| crystal | system | theory | remark | Hf 4f7/2 core-level shift with respect to the substrate line [eV] |
|---|---|---|---|---|
| hydroxylated (001) face of monoclinic-phase HfO2 bearing 7.6 bridging OH groups per square nanometer | surface Hf atom (bonded to 6 O, and to O of the adsorbate; 1.1 Å below the adsorbate-free surface's top heavy atom) beside reacted HCOOH (split into CHO2 (on Hf) and H (on O)), θ = 0.95 nm⁻² | PBEsol ΔSCF on r2SCAN+rVV10 geometries | its lab check passed, but had no case like this; other products may be lower; less sure for a transition metal in a compound | 0.40 |